formula; space group; case; method; remark; result; measured
C1 N4 Nb3 Ta2; P-6m2; O_N (next to 3 Nb and 3 Ta), 1 out of 16; HSE06; -; substitution energy -1.69 eV; -
FeRhCu2; I-4m2; (100) surface, 5.5 Å film; PBEsol+DMFT; -; theoretical band gap 0.00 eV; -
A15 Mo3Ge; -; V_Mo (q = 0), 32-atom supercell; PBEsol; -; "mean outward shift of the defect site's first shell of neighbours -0.040 Å; largest shift of a host atom 0.114 Å"; -
Cu1 La3 Pt1; C2/m; -; PBEsol; -; density of states within about 0.2 eV of the Fermi level 0.938 states/eV per atom; -
Al3 Cu3 Nb1 Ni3 Ti2; Imm2; -; vdW-DF-cx; -; density of states within about 0.4 eV of the Fermi level 0.384 states/eV per atom; -
bcc elemental tantalum; -; (311)-oriented surface, slab thickness = 4.5 Å; LDA; doubtful: it includes the strain energy of another functional's geometry; surface energy 2.98 J/m2; Ta (bcc, Im-3m): mean surface energy 2.8 J/m²
Ac1 Cl4 K1; P4/mmm; H_i (q = 0), 24-atom supercell; HSE06; -; "theoretical widest gap near the Fermi level 4.924 eV; theoretical gap between filled and empty levels 4.924 eV; net spin moment of the cell 1 μB"; -
C5 Hf1 Zr4; I4/mmm; V_C (q = 0) (next to 4 Hf and 2 Zr), 50-atom supercell; HSE06; -; density of states within about 0.4 eV of the Fermi level 0.103 states/eV per atom; -